* Zr2Nb5Pb (P4/mmm): r2SCAN logarithmic average phonon frequency ω$_{log}$ in r2SCAN 11.5 meV, λ$_{L}$ (clean limit, r2SCAN) 55 nm, coherence length ξ of the defect-free superconductor calculated with the r2SCAN functional 32 nm, relative spread of the superconducting gap Δ$_{k}$ across the Fermi surface in r2SCAN 54 %, r2SCAN product λ⟨ω²⟩ of EPC constant and mean square phonon frequency 243 meV², depairing current density J$_{d}$ of the defect-free crystal 104 MA/cm²
* WRuN$_{2}$ (P6$_{3}$/mmc): r2SCAN+rVV10 density 13.01 g/cm³, energy relative to competing phases 534 meV/atom, crystal binding energy relative to isolated atoms 6.03 eV/atom, total DOS at the Fermi energy 0.44 per eV per atom
* Al$_{2}$BiTe$_{4}$ (P4/nnc): DD-r2SCANH with spin-orbit coupling calculated electronic band gap 1.52 eV
* Mg5Al16O3 (I4/mmm): PBEsol density 2.74 g/cm³, energy relative to competing phases 64 meV/atom, total DOS at the Fermi energy 0.32 per eV per atom